RPBE run on Cl at a Σ = 13 (320)[001] symmetric tilt GB in face-centred cubic Cu, one solute per 0.69 nm² of boundary area (remark: the same calculation in r2SCAN missed its lab check) finished: segregation energy from a substitutional site in bulk Cu (negative if bound) (most stable site) = -0.85 eV